{"formula": "the gas-phase dissociative ionization e⁻ + Pt(CO)3(NMe3) → Pt(CO)3⁺ + NMe3 + 2 e⁻", "xc": "B2GP-PLYP-D3(BJ)//ωB97X-D3(BJ)", "remark": "not checked against measurements", "0 K thermochemical limit for the reaction [eV]": 9.21}
{"formula": "gas-phase dissociative ionization e⁻ + Se(OH)(OtBu) → Se(OtBu)⁺ + OH + 2 e⁻", "xc": "r²SCAN-D4//ωB97X-D3(BJ)", "remark": "not checked against measurements", "0 K thermochemical limit for the reaction [eV]": 10.83}
{"formula": "gas-phase dissociative ionization e⁻ + Mo(NtBu)2(NMe2) → Mo(NtBu)2 + NMe2⁺ (rearranged) + 2 e⁻", "xc": "r²SCAN-D4//ωB97X-D3(BJ)", "remark": "not checked against measurements; a ground state's spin is unsure", "0 K thermochemical limit for the reaction [eV]": 9.49}
{"formula": "the gas-phase dissociative ionization e⁻ + NiH(iPr-amd) → NiH⁺ + iPr-amd + 2 e⁻", "case": "iPr-amd: N,N'-diisopropylacetamidinato", "xc": "r²SCAN-D4//ωB97X-D3(BJ)", "remark": "not checked against measurements", "0 K thermochemical limit for the reaction [eV]": 11.76}
{"formula": "the gas-phase dissociative ionization e⁻ + BCl2(Me-amd) → BCl2⁺ + Me-amd + 2 e⁻", "case": "Me-amd: N,N'-dimethylacetamidinato", "xc": "CCSD(T)//ωB97X-D3(BJ)", "remark": "not checked against measurements", "0 K thermochemical limit for the reaction [eV]": 12.69}
{"formula": "the gas-phase ion-pair formation e⁻ + SiI(OMe)3 → Si(OMe)3⁺ + I⁻ + e⁻", "xc": "CCSD(T)//ωB97X-D3(BJ)", "remark": "not checked against measurements", "0 K thermochemical limit for the reaction [eV]": 6.66}
{"formula": "the gas-phase dissociative electron attachment e⁻ + SnH3(NHtBu) → SnH2(NHtBu) + H⁻", "xc": "CCSD(T)//ωB97X-D3(BJ)", "remark": "not checked against measurements", "0 K thermochemical limit for the reaction [eV]": 2.35}
{"formula": "gas-phase dissociative ionization e⁻ + NbCl4(OiPr) → NbCl4 + OiPr⁺ (rearranged) + 2 e⁻", "xc": "B2GP-PLYP-D3(BJ)//ωB97X-D3(BJ)", "remark": "not checked against measurements", "0 K thermochemical limit for the reaction [eV]": 9.26}
{"formula": "gas-phase dissociative ionization e⁻ + AlCl2(OtBu) → AlCl2⁺ + OtBu + 2 e⁻", "xc": "CCSD(T)//ωB97X-D3(BJ)", "remark": "not checked against measurements", "0 K thermochemical limit for the reaction [eV]": 12.88}
{"formula": "gas-phase dissociative electron attachment e⁻ + P(NHMe)3 → P(NHMe)2 + NHMe⁻", "xc": "PBE0-D3(BJ)//ωB97X-D3(BJ)", "remark": "not checked against measurements", "0 K thermochemical limit for the reaction [eV]": 2.85}
{"formula": "the gas-phase dissociative electron attachment e⁻ + Co(CO)2(NO)(py) → Co(CO)2(py) + NO⁻", "case": "py: pyridine", "xc": "r²SCAN-D4//ωB97X-D3(BJ)", "remark": "not checked against measurements", "0 K thermochemical limit for the reaction [eV]": 2.22}
{"formula": "gas-phase dissociative ionization e⁻ + BMe2(Me-amd) → BMe(Me-amd)⁺ + CH3 + 2 e⁻", "case": "Me-amd: N,N'-dimethylacetamidinato", "xc": "B2GP-PLYP-D3(BJ)//ωB97X-D3(BJ)", "remark": "not checked against measurements", "0 K thermochemical limit for the reaction [eV]": 8.41}